Simulation summary

Q: What does r2SCAN give for Ge migration by the vacancy mechanism in ZrC (Fm-3m) (on Zr's site, paired with a vacancy of Zr) (remark: not checked against measurements; a lower path may be missing; activation energies built on it missed their lab check)?
A: The migration barrier (in all three dimensions) is 4.70 eV and the top of the highest hop in which the guest moves (above the lowest guest-vacancy pair) is 1.48 eV.

Q: What does LDA give for monoclinic (P21/c) HfO2 with Sc on 3.12% of the cation sites and V on 3.12% of the cation sites (stress-free, one quasi-random Hf30ScVO64 cell)?
A: The mean static permittivity (at fixed strain) is 18.7, the lowest principal static permittivity (at fixed strain) is 14.8, the middle principal static permittivity (at fixed strain) is 19.6 and the highest principal static permittivity (at fixed strain) is 21.7.

Q: What does HSE06 give for H interstitial in amorphous In-Hf-O (In:Hf = 5:1) (Δμ = 0 relative to ½H2, E_F = CBM, sample 4 with 155 atoms) (remark: a learned potential made the glass; not checked against measurements; includes a lasting rearrangement of the glass)?
A: The formation energy at the most stable site (charge -1, as a hydroxyl beside two trapped electrons) is -0.79 eV.

Task: estimate the HSE06 ΔSCF on r2SCAN geometries result for fluorine on the oxygen site neighboring magnesium on the titanium site (F_O–Mg_Ti) in rutile titania (No. 136) (charge -1, atom: O with 2 Ti at 1.85 to 1.89 Å and 1 Mg at 2.04 Å, 2.0 Å from the defect) (remark: such values missed their lab check).
Answer: core-level O 1s binding-energy shift (relative to the perfect crystal) -0.23 eV

Task: estimate the TASK result for interstitial C near the interface of HfO2/SiO2 on Si(001) (model 2) (0.1 Å into the amorphous SiO2 from interface 3, the second interface of SiO2 with HfO2, bonded to 2 O + 1 Si at charge +2, bonded to 1 Hf + 1 O + 1 Si at charge -1) (remark: one site in one model; a metastable level in HSE06; includes a wider rearrangement of the stack; not converged with the cell's size; the same calculation in HSE06 missed its lab check).
Answer: transition level above valence band of Si (+2/+1) 0.49 eV

Task: estimate the r2SCAN+rVV10 result for the reaction Si-O + NH3 → Si-NH2 + H-O of one molecule with one Si-O bond in amorphous SiO2 of low density (at one 1.63 Å bond picked as typical, with the attacked Si bonded to 4 O, and the leaving O to 2 Si at an angle of 127° to the bond) (remark: barely checked against measurements; the glass is a bond-switching model; probably about 0.2 eV too low, to judge by coupled cluster on molecules).
Answer: transition-state energy (relative to the free gas and the empty glass) 1.92 eV

Task: estimate the r2SCAN result for platinum (No. 225) (under [100] uniaxial tensile stress) (remark: a lower, probably false magnetic state was set aside).
Answer: volume change (at 1% tensile strain) 0.2 %, volume change (at 2.5% tensile strain) 0.5 % and volume change (at 5% tensile strain) 1.1 %

Task: estimate the rev-vdW-DF2 result for RuCl4 adsorbed on Ru(0001) with an O precoverage of 9.8 nm⁻² (supercell area of 1.02 nm²) (remark: this method missed its lab check on clean surfaces; it may split as it lands).
Answer: change in adsorption energy from the clean surface (positive if weaker) 3.56 eV